Within r²SCAN, monoclinic CaGaGe (space group C2/m) is found to have an occupation n_4p per Ge atom of 3.3 and a centroid of the occupied Ge 4p PDOS (EF = 0) of -2.93 eV.
tetragonal Ca2Pt4Ga3Si (space group P-4m2) was studied in r²SCAN, where its occupation n_5d per Pt atom equals 9.0, its centroid of the occupied Pt 5d PDOS (EF = 0) equals -3.88 eV, its occupation n_4s per Ga atom equals 1.3, its centroid of the occupied Ga 4s PDOS (EF = 0) equals -6.94 eV, its occupation n_4p per Ga atom equals 2.4 and its centroid of the occupied Ga 4p PDOS (EF = 0) equals -3.59 eV.